Computed values

Calculations on Pb3S2Se (space group I4/mmm) with PET-OMat-S (machine-learned potential) yield a ΔH_f of -0.55 eV per atom.
Calculations on Cd3ZnTe2Se2 (space group Cmm2) with SevenNet-0 (machine-learned potential) yield a ΔH_f of -0.55 eV per atom.
Calculations on cubic spinel CdIn2O4 with LDA (remark: doubtful: it includes the strain energy of another functional's geometry) yield a ΔH_f of -1.69 eV per atom.
Calculations on K3NaIn4Te8 (space group P422) with PET-OMAD-S (machine-learned potential) yield a ΔH_f of -0.64 eV per atom.